{"formula": "triclinic Cu4P3S4", "sg": "#2", "xc": "DFT (r2SCAN)", "electron effective mass [m0]": 0.57}
{"formula": "monoclinic Cu2CaSiS3Se", "sg": "#8", "xc": "DFT (r2SCAN)", "electron effective mass [m0]": 0.38}
{"formula": "rhombohedral MgPb3Se2Te2", "sg": "#160", "case": "-3% (10-10) biaxial strain, out-of-plane dimension fixed", "xc": "DFT (r2SCAN)", "electron effective mass [m0]": 0.22}
{"formula": "tetragonal CSe2 (carbon diselenide)", "sg": "#136", "xc": "HSE06+D3", "electron effective mass [m0]": 1.22}
{"formula": "tetragonal LiBSe2", "sg": "#122", "xc": "DFT (LDA)", "electron effective mass [m0]": 0.39}
{"formula": "orthorhombic NaHS (sodium sulfhydrate)", "sg": "#26", "xc": "DFT (LDA)", "electron effective mass [m0]": 0.39}
{"formula": "monoclinic C2H6Mg", "sg": "#14", "xc": "mBEEF", "electron effective mass [m0]": 0.49}
{"formula": "rhombohedral TiBi2RuO6", "sg": "#146", "xc": "DFT (r2SCAN)", "electron effective mass [m0]": 0.40}